Calculations on the reaction GeH4(g) → GeH3* + H* (dissociative adsorption) at the two atoms of the upper terrace's last dimer (bare Si and bare Si) on otherwise hydrogen-covered silicon (001)-(2×1) surface with SB steps in the rebonded configuration (4.73 nm² cell) with transition-state theory on RPBE//r²SCAN+rVV10 (remark: r2SCAN+rVV10 missed its lab check on barriers) yield a log10 of the number of barrier crossings per second per free site from the gas at 1 Torr, 400 °C of -0.3, a log10 of the number of barrier crossings per second per free site from the gas at 1 Torr, 600 °C of 0.5, a log10 of the number of barrier crossings per second per free site from the gas at 1 Torr, 800 °C of 1.0 and a log10 of the number of barrier crossings per second per free site from the gas at 1 Torr, 1000 °C of 1.4.
Calculations on the etch step (*O)SiF3 + HF(g) → *OH + SiF4(g) (HF breaking the last Si-O back bond; once the site has reacted with 1 HF) on (0001) face of alpha-quartz SiO2 bearing 9.7 fluorine atoms per square nanometer (1.44 nm² cell) with transition-state theory on r²SCAN+rVV10 (remark: this method missed its lab check on barriers) yield a decadic logarithm of the barrier-crossing frequency per vacant site in s⁻¹ from the gas at 1 Torr and 25 °C of -10.4, a decadic logarithm of the barrier-crossing frequency per vacant site in s⁻¹ from the gas at 1 Torr and 250 °C of -5.2, a decadic logarithm of the barrier-crossing frequency per vacant site in s⁻¹ from the gas at 1 Torr and 600 °C of -2.3, a common logarithm of the rate coefficient in s⁻¹ for crossing the barrier from the adsorbed state at 25 °C of -5.9, a common logarithm of the rate coefficient in s⁻¹ for crossing the barrier from the adsorbed state at 250 °C of 1.2 and a common logarithm of the rate coefficient in s⁻¹ for crossing the barrier from the adsorbed state at 600 °C of 5.0.